Relaxed structures from a DFT study of a Ga vacancy near the interface of Al2O3 on Ga-terminated GaAs(001)

They can include metastable forms and reference structures, such as a clean host or a free molecule. Learned potentials proposed many of the starting structures, and made any amorphous part.

A periodic cell (Al56As48Ga55H2O95, charge +3), relaxed in r2SCAN:
256
Lattice="11.3358 0 0 0 11.3358 0 -0.0466 0.1965 31.2178" pbc="T T T"
Ga 8.678 8.693 0.173
Ga 8.172 2.744 0.282
O 1.775 4.123 0.259
Ga 5.794 5.514 0.342
Ga 2.593 8.822 0.251
Ga 0.14 11.257 0.312
Ga 5.282 0.481 0.504
Ga 2.883 2.913 0.978
As 9.82 4.302 1.397
As 1.267 7.161 1.487
As 7.066 7.281 1.492
As 4.108 10.072 1.718
As 9.898 10.072 1.742
As 1.341 1.352 1.903
As 6.967 1.472 1.897
As 4.373 4.454 1.97
Ga 8.458 5.756 2.908
Ga 11.229 2.981 2.978
Ga 2.695 5.854 3.031
Ga 5.617 8.626 2.995
Ga 11.298 8.552 3.043
Ga 8.455 0.055 3.193
Ga 2.78 0.032 3.287
Ga 5.706 2.987 3.334
As 9.842 7.149 4.441
As 9.847 1.583 4.499
As 1.323 4.368 4.45
As 4.166 7.25 4.453
As 6.998 9.981 4.538
As 4.196 1.532 4.609
As 7.133 4.46 4.574
As 1.314 9.95 4.58
Ga 11.249 0.126 5.891
Ga 2.73 2.969 5.918
Ga 8.476 2.974 5.95
Ga 5.585 5.836 5.873
Ga 11.257 5.772 5.878
Ga 2.786 8.603 5.941
Ga 8.443 8.559 5.893
Ga 5.621 0.109 5.963
As 1.317 1.533 7.345
As 4.171 4.407 7.305
As 1.346 7.186 7.322
As 9.842 10.031 7.314
As 7.035 1.561 7.356
As 9.872 4.374 7.368
As 6.998 7.204 7.355
As 4.176 10.041 7.363
Ga 2.747 0.122 8.737
Ga 8.444 0.117 8.727
Ga 5.593 3.005 8.708
Ga 2.74 5.78 8.726
Ga 8.42 5.774 8.735
Ga 11.296 8.64 8.707
Ga 11.248 2.941 8.764
Ga 5.599 8.646 8.75
As 4.153 1.592 10.111
As 9.881 7.202 10.11
As 9.829 1.519 10.201
As 1.323 4.378 10.162
As 6.995 4.395 10.202
As 4.137 7.23 10.151
As 1.35 10.044 10.213
As 7.016 10.067 10.161
Ga 5.575 0.2 11.493
Ga 2.716 2.951 11.53
Ga 8.469 8.605 11.479
Ga 11.28 0.141 11.611
Ga 8.392 2.931 11.59
Ga 11.23 5.777 11.556
Ga 5.534 5.851 11.551
Ga 2.735 8.575 11.617
As 4.158 4.366 12.943
As 1.35 1.579 13.041
As 9.805 4.372 12.984
As 7.062 7.213 12.957
As 9.851 9.986 12.997
As 4.172 10.115 12.962
As 6.906 1.579 13.059
As 1.27 7.189 13.09
As 6.437 9.481 13.723
Ga 2.475 5.443 14.236
Ga 8.509 0.205 14.286
Ga 2.865 0.243 14.431
Ga 11.224 3.012 14.427
Ga 8.291 5.635 14.425
Ga 5.535 3.09 14.488
Ga 11.131 8.57 14.522
H 4.614 7.289 15.711
As 1.399 10.069 15.654
As 9.774 1.601 15.834
As 6.649 4.682 15.897
As 9.694 7.025 15.896
As 4.076 1.708 15.96
As 1.304 4.342 16.037
As 6.932 9.898 16.172
Ga 8.071 3.06 16.866
Ga 5.202 8.124 16.868
Ga 0.101 0.276 16.996
Ga 5.755 0.494 17.187
Ga 0.075 6.024 17.368
Ga 8.129 7.964 17.512
Ga 2.414 2.707 17.632
Ga 2.142 9.024 17.679
O 6.976 1.777 17.859
O 0.733 7.775 17.932
O 3.927 8.68 18.075
O 1.242 1.259 18.185
O 6.42 7.548 18.177
O 11.107 10.438 18.431
O 8.715 3.692 18.454
O 4.802 11.229 18.678
O 11.265 5.081 18.939
Al 10.949 8.753 18.899
O 2.976 3.857 18.966
O 9.326 8.02 18.973
O 2.216 10.064 19.287
Al 7.589 2.366 19.476
Al 3.976 9.793 19.593
Al 1.026 11.381 19.609
Al 10.058 3.822 19.666
Al 5.903 7.572 19.954
Al 5.263 0.73 20.14
O 6.42 3.694 20.066
O 9.208 2.221 20.223
Al 4.439 3.964 20.155
Al 1.386 4.746 20.157
O 4.955 5.895 20.212
O 6.974 0.73 20.305
O 0.4 3.146 20.318
O 1.88 6.595 20.279
O 7.418 6.788 20.482
O 6.274 9.331 20.466
O -0.029 8.585 20.629
O 4.389 2.158 20.731
Al 8.893 7.673 20.727
O 4.193 8.268 20.725
Al 7.309 5.058 20.845
O 10.906 11.263 20.805
O 9.105 4.792 20.902
O 1.86 0.902 21.006
Al 3.483 6.566 20.992
O 4.273 10.901 21.117
O 3.054 4.609 21.272
O 8.798 9.339 21.269
Al 7.43 10.521 21.263
Al 9.773 1.137 21.387
Al 0.567 7.036 21.443
Al 0.935 2.241 21.699
O 0.356 5.237 21.681
Al 10.465 9.797 21.684
Al 3.394 1.126 21.83
O 9.934 7.05 22.081
Al 5.084 9.312 22.147
O 8.6 0.274 22.261
Al 10.038 5.18 22.445
O 6.792 5.146 22.537
O 10.802 1.88 22.624
O 2.216 2.696 22.845
O 3.586 6.626 22.82
O 6.078 7.866 22.947
O 6.487 10.351 22.851
Al 2.967 4.417 23.046
O 1.057 7.645 23.032
O 6.696 2.08 23.283
Al 5.408 6.175 23.3
O 4.054 0.764 23.413
O 9.047 3.811 23.362
O 3.699 9.367 23.401
O 10.818 9.694 23.382
Al 7.259 3.754 23.557
O 4.625 4.404 23.578
Al 7.694 0.336 23.803
Al 2.65 7.901 23.806
Al 10.677 7.546 23.899
Al 9.878 2.421 24.054
O 10.688 5.755 24.06
Al 7.158 8.845 24.074
O 1.554 0.647 24.292
Al 5.36 1.554 24.289
Al 3.137 10.839 24.417
Al 0.453 10.629 24.538
O 2.054 4.405 24.58
O 8.287 10.15 24.55
Al 1.577 2.534 24.665
O 8.834 7.772 24.683
O 8.799 1.358 24.879
O 11.196 3.041 25.001
O 5.309 6.288 25.042
O 1.855 9.614 24.997
O 6.464 0.475 25.24
O 6.802 4.182 25.182
Al 5.001 4.438 25.377
O 4.635 2.622 25.454
Al 10.887 4.757 25.46
O 2.365 7.138 25.468
Al 9.521 9.363 25.519
O 11.075 8.151 25.596
O 6.115 8.936 25.589
O 10.658 10.752 25.862
O 4.034 11.355 25.898
Al 2.27 5.426 26.052
Al 5.858 7.315 26.33
Al 1.388 8.418 26.26
O 2.051 2.267 26.409
O 9.396 5.104 26.356
Al 5.688 10.496 26.398
Al 7.825 1.13 26.468
Al 8.964 7.072 26.529
Al 3.727 1.687 26.6
O 3.797 4.839 26.642
Al 7.601 4.546 26.74
O 0.653 5.209 26.768
O 7.337 6.482 26.804
O 7.946 2.767 27.063
O 8.889 8.887 27.098
O 4.63 7.215 27.579
Al 10.568 11.074 27.593
O 6.718 11.46 27.634
O 9.107 0.675 27.831
Al 0.883 2.285 27.814
O 6.073 4.505 27.834
O 2.12 8.997 27.771
O 4.851 9.815 27.857
O 10.693 3.151 28.017
O 9.946 6.896 28.017
O 0.73 0.539 28.054
Al 10.398 5.156 28.146
O 4.381 1.64 28.209
Al 4.534 5.522 28.27
Al 3.774 8.509 28.414
Al 9.033 2.641 28.461
O 11.033 9.674 28.53
O 8.646 4.5 28.785
Al 9.673 8.533 28.783
Al 4.848 11.28 28.802
Al 1.451 10.334 28.941
O 1.894 2.838 29.142
O 3.025 5.406 29.074
Al 6.967 4.852 29.324
O 3.05 11.277 29.317
Al 7.712 11.44 29.25
Al 3.17 1.711 29.537
O 0.11 5.34 29.608
O 5.689 6.03 29.746
O 8.444 9.825 29.722
Al 1.734 4.587 29.796
O 8.296 1.837 29.906
O 3.544 8.478 30.094
O 6.029 11.434 30.11
H 10.782 0.954 30.393
O 9.798 7.716 30.491
O 1.189 10.138 30.724
O 6.913 4.232 30.962
O 3.97 1.983 31.06
Ga 10.873 6.259 31.157

A periodic cell (Al56As48Ga55H2O95, charge +2, net moment 1 μB), relaxed in r2SCAN:
256
Lattice="11.3358 0 0 0 11.3358 0 -0.0466 0.1965 31.2178" pbc="T T T"
O 1.799 4.136 0.242
Ga 8.689 8.706 0.184
Ga 8.183 2.748 0.29
Ga 2.59 8.836 0.256
Ga 0.149 11.276 0.33
Ga 5.806 5.521 0.36
Ga 5.285 0.489 0.5
Ga 2.898 2.929 0.979
As 9.832 4.309 1.417
As 1.278 7.173 1.506
As 7.077 7.292 1.51
As 4.114 10.083 1.725
As 9.909 10.087 1.759
As 1.359 1.371 1.92
As 6.974 1.477 1.904
As 4.383 4.464 1.992
Ga 8.476 5.772 2.94
Ga 11.248 2.997 3.015
Ga 5.626 8.641 3.025
Ga 2.716 5.875 3.072
Ga 11.313 8.569 3.073
Ga 8.469 0.073 3.224
Ga 2.799 0.052 3.312
Ga 5.723 2.997 3.361
As 9.865 1.602 4.538
As 1.342 4.388 4.488
As 9.861 7.166 4.476
As 4.185 7.272 4.502
As 4.214 1.548 4.644
As 7.152 4.474 4.601
As 1.334 9.973 4.609
As 7.01 9.998 4.565
Ga 11.279 0.149 5.944
Ga 11.285 5.799 5.93
Ga 5.618 5.852 5.929
Ga 8.456 8.58 5.936
Ga 5.641 0.127 6.011
Ga 2.757 2.995 5.968
Ga 8.5 3.004 6.002
Ga 2.8 8.635 6
As 9.859 10.051 7.35
As 1.353 1.559 7.4
As 7.053 1.59 7.398
As 4.201 4.429 7.36
As 9.898 4.41 7.424
As 1.363 7.215 7.385
As 7.033 7.222 7.416
As 4.199 10.07 7.424
Ga 8.47 0.146 8.765
Ga 2.793 0.17 8.829
Ga 5.615 3.021 8.787
Ga 11.288 2.982 8.822
Ga 2.793 5.828 8.792
Ga 8.473 5.817 8.834
Ga 5.607 8.647 8.814
Ga 11.292 8.666 8.782
As 9.859 1.549 10.232
As 4.202 1.63 10.24
As 1.375 4.424 10.21
As 1.375 10.064 10.249
As 7.037 10.091 10.185
As 7.022 4.428 10.269
As 9.909 7.247 10.253
As 4.169 7.258 10.259
Ga 5.638 0.175 11.583
Ga 11.316 0.172 11.638
Ga 8.42 2.948 11.635
Ga 2.774 3.066 11.647
Ga 8.458 8.701 11.58
Ga 5.567 5.847 11.673
Ga 0.047 5.854 11.675
Ga 2.73 8.622 11.724
As 9.897 4.391 12.973
As 9.89 10.044 13.021
As 4.199 10.142 13.01
As 6.99 1.541 13.106
As 1.379 1.634 13.057
As 4.112 4.527 13.13
As 7.059 7.304 13.062
As 1.455 7.158 13.284
Ga 8.478 5.801 14.311
Ga 8.54 0.141 14.418
Ga 2.868 0.25 14.405
Ga 5.413 2.955 14.389
Ga 0.02 3.124 14.444
Ga 11.175 8.563 14.478
As 5.837 8.825 14.679
Ga 3.079 5.94 14.965
As 6.971 4.38 15.58
As 1.393 10.081 15.633
As 9.921 1.63 15.779
As 9.707 7.072 15.936
As 4.081 1.659 16.003
As 1.404 4.397 16.042
As 7.382 10.146 16.16
H 6.272 5.183 16.65
Ga 4.776 7.487 16.64
Ga 8.244 2.901 16.915
Ga 0.129 0.26 16.994
Ga 5.834 0.424 17.123
Ga 0.066 5.963 17.366
Ga 8.013 8.049 17.441
Ga 2.35 2.718 17.625
Ga 2.08 8.966 17.621
O 6.988 1.769 17.862
O 0.675 7.74 17.928
O 3.854 8.529 17.938
O 6.285 7.478 17.989
O 1.247 1.23 18.213
O 11.096 10.418 18.425
O 8.682 3.706 18.481
O 4.842 11.101 18.582
O 9.232 8.047 18.937
Al 10.876 8.729 18.856
O 2.926 3.84 18.985
O 11.231 5.051 18.964
O 2.226 10.022 19.229
Al 7.56 2.343 19.492
Al 3.978 9.691 19.457
Al 1.025 11.326 19.595
Al 10.043 3.798 19.684
Al 5.872 7.513 19.804
Al 5.258 0.646 20.026
O 6.389 3.655 20.079
Al 4.406 3.916 20.134
Al 1.371 4.7 20.147
O 4.919 5.839 20.124
O 9.192 2.185 20.209
O 6.955 0.687 20.274
O 0.383 3.102 20.338
O 1.863 6.55 20.262
O 7.377 6.741 20.392
O 6.294 9.262 20.404
O 4.369 2.07 20.628
O 4.196 8.213 20.629
O 11.269 8.545 20.587
Al 8.835 7.656 20.684
Al 7.283 5.03 20.827
O 10.896 11.224 20.803
O 9.071 4.753 20.913
Al 3.474 6.521 20.946
O 1.846 0.839 21.023
O 4.282 10.824 21.027
Al 7.412 10.485 21.229
O 3.055 4.575 21.277
O 8.777 9.309 21.276
Al 9.762 1.1 21.375
Al 0.542 7.004 21.405
Al 3.432 0.996 21.729
Al 0.927 2.19 21.712
O 0.332 5.214 21.675
Al 10.45 9.75 21.662
O 9.888 7.027 22.051
Al 5.074 9.259 22.07
O 8.564 0.259 22.236
Al 10.013 5.171 22.435
O 6.763 5.137 22.52
O 10.775 1.839 22.627
O 3.579 6.631 22.775
O 6.458 10.318 22.809
O 2.144 2.717 22.872
O 6.06 7.845 22.922
Al 2.928 4.392 23.045
O 1.03 7.628 22.996
O 6.669 2.077 23.263
Al 5.379 6.167 23.28
O 3.672 9.354 23.334
O 4.035 0.743 23.351
O 9.023 3.803 23.364
O 10.793 9.668 23.368
Al 7.237 3.749 23.546
O 4.592 4.402 23.569
Al 7.669 0.33 23.777
Al 2.626 7.891 23.763
Al 10.653 7.541 23.876
Al 9.858 2.411 24.044
O 10.664 5.752 24.049
Al 7.123 8.846 24.039
O 1.535 0.633 24.283
Al 5.325 1.542 24.253
Al 3.115 10.825 24.369
O 8.257 10.144 24.529
Al 0.433 10.616 24.514
O 2.031 4.415 24.592
Al 1.547 2.534 24.657
O 8.818 7.767 24.672
O 8.773 1.348 24.863
O 11.168 3.038 24.999
O 5.287 6.283 25.024
O 1.841 9.596 24.955
O 6.435 0.47 25.211
O 6.776 4.172 25.175
O 4.598 2.609 25.421
Al 4.974 4.43 25.358
O 2.356 7.134 25.443
Al 10.873 4.759 25.452
Al 9.496 9.357 25.497
O 11.061 8.142 25.579
O 6.088 8.933 25.564
O 10.642 10.742 25.843
O 4.01 11.346 25.853
Al 2.257 5.43 26.056
Al 1.376 8.413 26.231
O 9.38 5.104 26.349
Al 5.839 7.312 26.308
O 2.026 2.259 26.399
Al 5.665 10.495 26.372
Al 7.806 1.126 26.45
Al 8.949 7.071 26.519
Al 3.7 1.67 26.573
O 3.79 4.835 26.636
Al 7.583 4.544 26.731
O 0.634 5.216 26.767
O 7.319 6.481 26.785
O 7.931 2.763 27.051
O 8.877 8.889 27.085
O 4.624 7.218 27.571
Al 10.552 11.065 27.576
O 6.705 11.453 27.61
O 2.102 9.001 27.746
O 9.093 0.671 27.817
Al 0.866 2.282 27.809
O 6.063 4.506 27.838
O 4.826 9.822 27.833
O 0.71 0.536 28.046
O 10.679 3.15 28.014
O 9.92 6.896 28.016
Al 10.384 5.159 28.144
O 4.363 1.632 28.18
Al 4.524 5.526 28.265
Al 3.753 8.511 28.395
Al 9.018 2.641 28.452
O 11.019 9.672 28.524
O 8.631 4.498 28.776
Al 9.658 8.533 28.781
Al 4.83 11.278 28.791
Al 1.434 10.334 28.939
O 2.994 5.432 29.036
O 1.887 2.845 29.127
Al 7.702 11.44 29.237
Al 6.956 4.85 29.328
O 3.034 11.285 29.308
Al 3.164 1.719 29.525
O 0.096 5.342 29.609
O 8.436 9.827 29.719
Al 1.726 4.597 29.782
O 5.668 6.017 29.756
O 8.287 1.838 29.898
O 3.519 8.503 30.074
O 6.018 11.439 30.092
H 10.794 0.977 30.41
O 9.8 7.724 30.493
O 1.181 10.148 30.725
O 3.974 1.994 31.043
O 6.925 4.241 30.969
Ga 10.876 6.266 31.17

A periodic cell (Al56As48Ga55H2O95, charge +2, net moment 1 μB), relaxed in r2SCAN:
256
Lattice="11.3358 0 0 0 11.3358 0 -0.0466 0.1965 31.2178" pbc="T T T"
O 1.783 4.128 0.246
Ga 8.678 8.698 0.183
Ga 8.172 2.745 0.295
Ga 2.586 8.83 0.259
Ga 0.139 11.269 0.327
Ga 5.795 5.519 0.358
Ga 5.275 0.485 0.504
Ga 2.883 2.92 0.98
As 9.816 4.308 1.419
As 1.263 7.171 1.505
As 7.06 7.29 1.512
As 4.1 10.082 1.73
As 9.893 10.084 1.756
As 1.34 1.367 1.921
As 6.958 1.478 1.908
As 4.366 4.462 1.986
Ga 8.454 5.768 2.94
Ga 11.226 2.992 3.014
Ga 5.607 8.638 3.026
Ga 2.694 5.868 3.066
Ga 11.292 8.565 3.07
Ga 8.45 0.068 3.22
Ga 2.777 0.047 3.312
Ga 5.7 2.997 3.359
As 9.839 1.6 4.535
As 1.317 4.386 4.484
As 9.836 7.165 4.472
As 4.155 7.268 4.495
As 4.189 1.548 4.64
As 7.123 4.474 4.602
As 1.307 9.969 4.607
As 6.988 9.999 4.564
Ga 11.248 0.144 5.938
Ga 11.252 5.793 5.925
Ga 5.582 5.852 5.925
Ga 8.429 8.578 5.932
Ga 5.614 0.128 6.005
Ga 2.726 2.991 5.963
Ga 8.468 2.999 5.998
Ga 2.768 8.626 5.995
As 9.827 10.05 7.349
As 1.318 1.557 7.392
As 7.018 1.591 7.399
As 4.16 4.43 7.357
As 9.861 4.408 7.418
As 1.324 7.212 7.382
As 6.994 7.225 7.405
As 4.168 10.066 7.409
Ga 8.435 0.144 8.765
Ga 2.755 0.156 8.806
Ga 5.575 3.027 8.783
Ga 11.246 2.974 8.814
Ga 2.739 5.818 8.793
Ga 8.419 5.811 8.818
Ga 5.577 8.656 8.807
Ga 11.251 8.657 8.781
As 9.819 1.549 10.23
As 4.154 1.617 10.211
As 1.313 4.417 10.214
As 9.837 7.247 10.239
As 4.131 7.259 10.236
As 1.337 10.064 10.239
As 6.998 10.098 10.192
As 6.979 4.431 10.267
Ga 5.616 0.213 11.58
Ga 11.274 0.165 11.632
Ga 8.378 2.948 11.637
Ga 2.718 3.026 11.615
Ga 8.41 8.706 11.594
Ga 11.263 5.828 11.656
Ga 5.528 5.875 11.662
Ga 2.712 8.631 11.694
As 9.796 4.397 13.011
As 9.852 10.047 13.025
As 4.161 10.175 12.98
As 1.32 1.626 13.056
As 6.947 1.577 13.121
As 4.117 4.439 13.055
As 7.042 7.278 13.088
As 1.337 7.182 13.197
Ga 8.493 0.161 14.4
Ga 2.833 0.268 14.404
Ga 11.224 3.057 14.447
Ga 8.285 5.653 14.444
Ga 5.515 3.084 14.495
Ga 11.113 8.563 14.502
Ga 2.746 5.7 14.632
As 5.728 8.733 14.672
As 1.343 10.102 15.628
As 9.775 1.653 15.84
H 3.741 6.524 15.841
As 6.628 4.692 15.91
As 9.675 7.028 15.914
As 4.073 1.679 15.973
As 1.292 4.325 16.041
As 7.291 10.1 16.07
Ga 4.994 7.539 16.765
Ga 8.047 3.067 16.889
Ga 0.071 0.293 17.003
Ga 5.805 0.428 17.103
Ga 0.04 5.968 17.37
Ga 8.076 8.059 17.456
Ga 2.386 2.698 17.614
Ga 2.095 8.964 17.585
O 6.937 1.767 17.868
O 0.692 7.737 17.916
O 3.858 8.487 17.933
O 6.365 7.547 18.104
O 1.24 1.234 18.199
O 11.101 10.422 18.431
O 8.684 3.674 18.49
O 4.869 11.052 18.577
Al 10.917 8.732 18.869
O 2.953 3.834 18.969
O 11.242 5.044 18.964
O 9.271 8.059 18.955
O 2.237 10.014 19.204
Al 7.59 2.325 19.478
Al 3.978 9.668 19.457
Al 1.041 11.329 19.582
Al 10.057 3.775 19.677
Al 5.925 7.518 19.896
Al 5.296 0.62 20.007
O 6.417 3.639 20.094
Al 4.443 3.899 20.127
Al 1.392 4.69 20.144
O 9.219 2.16 20.206
O 4.965 5.841 20.153
O 6.991 0.659 20.273
O 0.406 3.094 20.334
O 1.887 6.54 20.262
O 7.431 6.729 20.438
O 6.334 9.25 20.476
O 4.401 2.047 20.604
O 4.22 8.209 20.631
O -0.024 8.542 20.597
Al 8.879 7.658 20.704
Al 7.318 5.01 20.841
O 10.928 11.221 20.815
O 9.106 4.726 20.926
Al 3.499 6.507 20.945
O 1.875 0.837 21.01
O 4.305 10.808 21.019
O 3.086 4.56 21.266
O 8.819 9.309 21.3
Al 7.449 10.483 21.261
Al 9.786 1.092 21.384
Al 0.57 6.992 21.415
Al 3.465 0.981 21.712
Al 0.951 2.182 21.709
O 0.371 5.2 21.687
Al 10.496 9.746 21.673
O 9.933 7.016 22.054
Al 5.1 9.267 22.081
O 8.589 0.263 22.258
Al 10.047 5.153 22.441
O 6.789 5.126 22.533
O 10.8 1.837 22.631
O 3.595 6.62 22.774
O 6.48 10.322 22.838
O 2.16 2.716 22.871
O 6.077 7.84 22.933
Al 2.945 4.389 23.038
O 1.054 7.622 23.005
O 4.054 0.737 23.342
O 6.689 2.069 23.275
Al 5.4 6.156 23.284
O 3.691 9.351 23.337
O 9.045 3.794 23.38
O 10.82 9.666 23.38
Al 7.258 3.74 23.558
O 4.609 4.396 23.567
Al 7.688 0.328 23.796
Al 2.651 7.883 23.767
Al 10.679 7.531 23.885
Al 9.879 2.4 24.052
O 10.686 5.743 24.057
Al 7.139 8.845 24.051
O 1.556 0.631 24.285
Al 5.338 1.534 24.257
Al 3.132 10.824 24.367
O 8.277 10.139 24.545
Al 0.455 10.615 24.527
O 2.053 4.411 24.591
Al 1.566 2.534 24.656
O 8.839 7.76 24.677
O 8.791 1.345 24.88
O 11.187 3.03 25.007
O 5.295 6.277 25.028
O 1.864 9.596 24.965
O 6.451 0.469 25.226
O 6.784 4.165 25.183
O 4.604 2.604 25.419
Al 4.981 4.424 25.358
O 2.375 7.13 25.447
Al 10.882 4.749 25.461
Al 9.52 9.35 25.503
O 11.082 8.138 25.586
O 6.101 8.928 25.573
O 10.66 10.738 25.853
O 4.027 11.345 25.851
Al 2.269 5.424 26.055
Al 1.397 8.41 26.234
Al 5.846 7.306 26.312
O 2.037 2.255 26.402
O 9.389 5.097 26.357
Al 5.677 10.491 26.379
Al 7.816 1.124 26.462
Al 8.957 7.066 26.522
Al 3.71 1.667 26.575
O 3.8 4.829 26.642
Al 7.588 4.539 26.737
O 0.648 5.209 26.77
O 7.327 6.476 26.788
O 7.937 2.761 27.063
O 8.89 8.884 27.088
O 4.629 7.214 27.575
Al 10.559 11.062 27.585
O 6.709 11.452 27.624
O 9.099 0.667 27.827
Al 0.873 2.28 27.807
O 6.073 4.503 27.846
O 2.11 8.996 27.753
O 4.832 9.819 27.838
O 10.685 3.147 28.019
O 9.928 6.891 28.019
O 0.717 0.534 28.052
Al 10.387 5.154 28.15
O 4.369 1.629 28.184
Al 4.532 5.521 28.269
Al 3.761 8.508 28.403
Al 9.025 2.638 28.463
O 11.024 9.67 28.535
O 8.641 4.495 28.791
Al 9.664 8.529 28.784
Al 4.839 11.277 28.794
Al 1.441 10.331 28.942
O 1.891 2.842 29.128
O 3.009 5.42 29.054
Al 7.705 11.437 29.246
Al 6.963 4.852 29.335
O 3.04 11.28 29.31
Al 3.166 1.714 29.525
O 0.101 5.342 29.611
O 8.434 9.822 29.722
Al 1.729 4.592 29.786
O 5.679 6.025 29.756
O 8.288 1.834 29.907
O 3.522 8.496 30.082
O 6.018 11.435 30.102
H 10.785 0.966 30.405
O 9.793 7.717 30.495
O 1.183 10.147 30.728
O 3.965 1.989 31.048
O 6.915 4.236 30.973
Ga 10.871 6.259 31.17
